Computed values

Crystal & Symmetry & System & experimental value & Theory & Remark & Result \\
\hline
MnIrPt2 & P4/mmm & - & - & PBEsol+DMFT & not the ground state & largest persistent d-electron local moment in the paramagnet 3.574 μ_B; max. instantaneous d moment 3.753 μ_B \\
Pd$_2$CoFe$_3$ & P2/m & - & - & PET-OMat-S (machine-learned potential) & - & cell volume per atom 13 Å³/atom \\
LiCoIrSi & R-3m & 2 + 2 superlattice & - & r2SCAN+rVV10 & - & cell volume per atom 11 Å³/atom \\
SnAlBaH & P3m1 & - & - & PBEsol & - & average electron effective mass 0.40 m0 \\
PtNiNb & Pmmm & 1 + 1 superlattice & - & r2SCAN & - & crystallographic density D$_x$ 13.30 g/cc; mean NN distance 2.670 Å; unit-cell parameter a 2.785 Å; b-axis lattice constant 3.741 Å; c lattice constant 8.310 Å; Pt–neighbour distance averaged over the 12 closest atoms 2.755 Å \\
Bi$_2$SnGa$_2$ & I4/mmm & - & - & vdW-DF-cx & - & cell volume per atom 27 Å³/atom \\
rock-salt calcium oxide & - & - & formation enthalpy -635.1 kJ/mol, or -3.291 eV/atom (cubic, 298 K) & MACE-MPA-0+D3(BJ) (machine-learned potential) & - & formation enthalpy -3.2 eV atom⁻¹ \\
CuLiLa$_2$Sr$_2$S$_2$Te$_4$ & C2/m & 2 + 2 superlattice & - & r2SCAN & - & direction-averaged hole mass m$_h$ (harmonic mean) 0.710 m0 \\
PdNiCo$_2$Si$_4$ & P1 & 1 + 1 superlattice & - & PET-OMat-S (machine-learned potential) & - & B$_0$ 191 GPa \\
gallium selenide (GaSe) & - & ultrathin sheet, two layers, parallel, Se over a deeper Se & - & MVS & - & CBM depth below vacuum 3.4 eV \\
In$_3$Pt$_2$ & P$\bar{3}$m1 & - & - & PBEsol & - & cell volume per atom 20 Å³/atom \\
GaAlPt$_2$NiTi & Pmm2 & 2 + 2 superlattice & - & HSE12 & - & electronic density of states near the Fermi level (within about 0.4 eV) 0.444 states/eV per atom \\
KCsCAs$_2$ & Cm & 3 + 3 superlattice & - & r2SCAN & doubtful & average electron effective mass 1.31 m0 \\
PtAu5 & P4/mmm & - & - & LDA & doubtful: it includes the strain energy of another functional's geometry & formation enthalpy 0.0 eV atom⁻¹ \\
Ru2Co2Cu2AlGa & P4mm & 1 + 1 superlattice & - & PBEsol & - & electronic density of states near the Fermi level (within about 0.4 eV) 1.089 states/eV per atom; spin polarization near the Fermi level -34.47 %; maximum site-projected spin moment 1.086 μ_B \\
CrZnN$_2$ & P6$_3$mc & - & - & SOGGA & - & cell volume per atom 9 Å³/atom \\
Y2Ag2SiGe & P-6m2 & 1 + 1 superlattice & - & HISS & - & computed band gap 0.0 eV \\
GaMgTi & P6$_3$/mmc & - & - & SOGGA & - & cell volume per atom 17 Å³/atom \\
Cd3Zn3S2Te4 & Pm & - & - & PET-MAD-S 1.6 (machine-learned potential) & - & cell volume per atom 28 Å³/atom \\
Ba$_4$SbBiO & I4mm & - & - & MACE-MPA-0 (machine-learned potential) & - & cell volume per atom 38 Å³/atom \\
Sr2Mg4CuAu & C2/m & 2/2 SL & - & PET-MAD-S 1.6 (machine-learned potential) & - & formation enthalpy -0.3 eV atom⁻¹ \\
SnMgPbSe$_3$ & P3m1 & - & - & PET-OMat-S (machine-learned potential) & - & cell volume per atom 26 Å³/atom \\
AuAgCa$_4$N$_2$ & C2/m & 2 + 2 superlattice & - & r2SCAN & - & Ag–neighbour distance averaged over the 2 closest atoms 2.810 Å; Au–neighbour distance averaged over the 2 closest atoms 2.860 Å \\
WMnO4 & Cmcm, no. 63 & - & WMnO4 (P2/c): ordered moment 4.42 μB (for Mn) & PBEsol+U & not the ground state & maximum site-projected spin moment 4.619 μ_B \\
Zn$_2$Nb$_3$Ta$_3$ & R32 & 1 + 1 superlattice & - & MS-B86bl & - & electronic density of states near the Fermi level (within about 0.4 eV) 1.225 states/eV per atom \\
delafossite copper aluminum oxide & R$\bar{3}$m & - & - & TPSS & - & average electron effective mass 0.69 m0 \\
KNaCu2TeSe & P-3m1 & 2 + 2 superlattice & - & PBEsol & - & arithmetic mean of the Voigt and Reuss shear moduli 21.14 GPa; polycrystalline Young's modulus (Hill) 53.39 GPa; elastic stiffness c11 107.9 GPa; elastic stiffness c12 47.39 GPa; elastic stiffness c13 14.44 GPa; elastic stiffness c33 35.41 GPa \\
Al$_2$Tl$_2$P$_2$SbAs & Pmm2 & 1 + 1 superlattice & - & MS1 & - & computed band gap 0.3 eV \\
Sn$_2$In$_2$Ir & P4/nbm & 2 + 2 superlattice & - & LDA & doubtful: it includes the strain energy of another functional's geometry & formation enthalpy -0.2 eV atom⁻¹ \\
Al$_2$PtIr & R$\bar{3}$m & 4 + 4 superlattice & - & LDA & - & electronic density of states near the Fermi level (within about 0.4 eV) 0.364 states/eV per atom \\
cubic perovskite potassium tantalate & - & - & density 7.012 g/cm³ (cubic perovskite), a = 3.989 Å (perovskite) & HSE06 & - & crystallographic density D$_x$ 7.020 g/cc; unit-cell parameter a 3.987 Å; Ta–neighbour distance averaged over the 6 closest atoms 1.994 Å \\
Ti3Pd & Pm-3n & - & - & vdW-DF3-opt1 & doubtful: it includes the strain energy of another functional's geometry & formation enthalpy -0.4 eV atom⁻¹ \\